DFT results

1. In₆Se₃Te₂S, 2D form: WC (remark: doubtful) EA 3.9 eV
2. In₂Al₂PAs₃ [Cm], (010) face, slab thickness = 10.2 Å: HSE06@PBE EA 4.1 eV